[DFT-PBE] Co6CuAl in P4/mmm: magnetization M = 1.1 μB per atom
[DFT-PBEsol] NbMoO5 in Amm2 (remark: doubtful): magnetization M = 0.1 μB per atom
[DFT-PBEsol] cubic Pt₆FeMn in Fm3̄m (remark: not the ground state): magnetization M = 1.1 μB per atom
[DFT (LDA)] cubic FeF₃ in Pm3̄m, -0.8% (001) biaxial strain: magnetization M = 1.2 μB per atom
[rSCAN] cubic Fe₃ReN in Pm3̄m: magnetization M = 1.3 μB per atom
[DFT-PBEsol] FePd in Pm-3m (remark: not the ground state): magnetization M = 1.7 μB per atom [experiment: FePd (disordered fcc, Fm-3m): saturation moment per atom 1.5 μB (298 K, atomically disordered)]
[DFT-PBE] triclinic Ni₃LiNa₂O₆ in P1̄: magnetization M = 0.2 μB per atom
[DFT (LDA)] cubic GdBa in Pm3̄m: magnetization M = 3.7 μB per atom
[DFT-PBE] Ba3MnP3 in Cmce: magnetization M = 0.6 μB per atom
[DFT-PBEsol] tetragonal WVN₂ in P4/mmm: magnetization M = 0.2 μB per atom
[DFT-PBE] NiAs-type CrSb in P63/mmc, +1% uniaxial strain along [11-20]: magnetization M = 1.4 μB per atom
[DFT-PBE] orthorhombic NiVTa in Amm2: magnetization M = 0.0 μB per atom
[PBE+U] Eu5BGe3 in P63/mcm: magnetization M = 4.1 μB per atom
[DFT-PBE] tetragonal VHfN₂ in P4/mmm (remark: not the ground state): magnetization M = 0.4 μB per atom
[DFT (LDA)] VWSe2Te2 in P3m1: magnetization M = 0.1 μB per atom
[DFT-PBEsol] Sr2MnFeO6 in P4/mmm, +1.6% biaxial strain in the (100) plane: magnetization M = 0.7 μB per atom